MACE-MPA-0 (machine-learned potential) predicts that the As_{Se} defect in Sn₃SeTe₂ (P-3m1) (1 in 4) has a ΔE_sub of 0.88 eV.